TiNbRe2 [Fm-3m] was studied in r²SCAN, where its formation energy equals -0.44 eV per atom.
double perovskite YNMO was studied in Boltzmann equation in r2SCAN+U (remark: without scattering by spins), where its ratio of the best direction's lattice thermal conductivity to the worst's at 300 K by the Boltzmann equation in r2SCAN+U equals 1.15, its lattice thermal conductivity in its worst direction at 300 K by the Boltzmann equation in r2SCAN+U equals 7.15 W/(m K) and its mean lattice thermal conductivity at 300 K by the Boltzmann equation in r2SCAN+U equals 7.64 W/(m K).
Within r2SCAN, with independent particles, Tm₂Hg [Pnma] is found to have a film's extinction coefficient k at 365 nm of 2.48 and a film's refractive index n at 365 nm of 2.16.
Sc₂Pt₄GaGe [P4/mmm] was studied in r²SCAN, where its density equals 13.13 g/cm³, its energy above competing phases equals 134 meV/atom, its cohesive energy equals 5.64 eV/atom and its states at Fermi level equals 0.41 per eV per atom.